{"formula": "Mo(110)-(2×1) with 0.5 ML of O in threefold hollow sites", "case": "surface Mo atom (bonded to O and 10 Mo, and to Cl of the adsorbate; 1.1 Å below the adsorbate-free surface's top heavy atom; one of 2 alike) beside intact adsorbed MoCl5, coverage 0.89 per nm²", "xc": "r2SCAN ΔSCF on r2SCAN+rVV10 geometries", "remark": "its lab check passed, but had no case like this; partly dissociated, with a bond stretched by over 18%; at best metastable, as a reacted form is lower", "Mo 3d5/2 BE (vs. E_F, one-point calibration to experiment) [eV]": 228.15, "ΔE_B(Mo 3d5/2) relative to the substrate line [eV]": 0.25, "initial-state term of ΔE_B(Mo 3d5/2) relative to the substrate line [eV]": 0.40, "final-state (screening) contribution to the Mo 3d5/2 binding energy shift from the substrate line [eV]": -0.15}